First-principles data

We ran DFT (PBEsol) on rhombohedral TlNiF$_6$ (R-3, rhombohedral) and found that its net magnetization is 0.1 μB per atom.
When tetragonal BaMn$_2$BiAs (I4mm, tetragonal) is calculated with M06-SX (remark: not the ground state), the net magnetization is 1.8 μB per atom.
We ran r2SCAN meta-GGA on TaNi2Al (Fm-3m) (on the lattice of HfNi2Al) and found that its net magnetization is 0.0 μB per atom.
When rhombohedral Fe$_5$Ni$_3$ (R32, rhombohedral) is calculated with r2SCAN+rVV10, the net magnetization is 2.1 μB per atom. Experiment gives Fe0.625Ni0.375 (alloy) a saturation moment per atom of 1.914 μB (2 K, mean moment, mainly fcc).
We ran HSE06 hybrid DFT on rhombohedral KTbS$_2$ (R-3m, rhombohedral) and found that its net magnetization is 1.5 μB per atom.
When cubic PdV (Pm-3m, cubic) is calculated with HSE06 hybrid DFT, the net magnetization is 1.5 μB per atom.
When trigonal V$_2$ZrS$_5$Te (P3m1, trigonal) (on the lattice of V2MoS5Te) is calculated with SOGGA, the net magnetization is 0.2 μB per atom.
We ran HSE06 hybrid DFT on B2 NiMn and found that its net magnetization is 2.5 μB per atom.
We ran HISS on rhombohedral LaFeO3 (R-3c) (at 5 GPa) and found that its net magnetization is 1.0 μB per atom. As measured, LaFeO3 (orthorhombic perovskite, Pnma) at ambient pressure has a saturation moment per atom of 0.0088 μB (single crystal, in a saturating field, weak ferromagnetic moment of canted antiferromagnet, bulk).
When Mn2SnS4 (Cmmm) (+1.5% shear strain between [010] and [100]) is calculated with rev-vdW-DF2+SOC, the net magnetization is 0.0 μB per atom.
When cubic CdCoNiPb (F-43m, cubic) is calculated with DFT (PBEsol), the net magnetization is 0.3 μB per atom.
When monoclinic CoFe$_2$Cu$_2$ (P2/m, monoclinic) is calculated with MS-B86bl, the net magnetization is 1.5 μB per atom.
When triclinic LiSrCuClF$_5$ (P1, triclinic) is calculated with TM, the net magnetization is 0.2 μB per atom.
When tetragonal CaRuO$_4$ (I4$_1$/a, tetragonal) (-0.5% biaxial strain in the (001) plane) is calculated with vdW-DF-cx, the net magnetization is 0.0 μB per atom.
When Mn3CrRu4 (Im-3m) is calculated with AM05, the net magnetization is 1.3 μB per atom.
When trigonal EuInAlGe$_2$ (P3m1, trigonal) is calculated with HSE06 hybrid DFT, the net magnetization is 1.4 μB per atom.
When Sr2Fe2OSe2F2 (I4/mmm) (at 8 GPa) is calculated with DFT-LDA, the net magnetization is 0.8 μB per atom.
We ran TPSS on orthorhombic FeIr$_5$ (Cmmm, orthorhombic) (+1.2% uniaxial strain along [100]) and found that its net magnetization is 0.0 μB per atom.
We ran DFT-LDA on tetragonal TiPd$_3$Zn$_2$ (P4/mmm, tetragonal) and found that its net magnetization is 0.0 μB per atom.
When CrTiSiC3 (P3m1) is calculated with vdW-DF2, the net magnetization is 0.3 μB per atom.
We ran HSE06 hybrid DFT on tetragonal Ca$_2$Mn$_3$As$_2$O$_2$ (I-4m2, tetragonal) and found that its net magnetization is 0.5 μB per atom.
When Co3AlNi2 (P3m1) is calculated with r2SCAN+rVV10, the net magnetization is 1.1 μB per atom.
We ran optB86b-vdW on rhombohedral ScNiF$_6$ (R-3, rhombohedral) and found that its net magnetization is 0.1 μB per atom.
When HfMnPt2 (I4/mmm) is calculated with r2SCAN meta-GGA, the net magnetization is 1.1 μB per atom.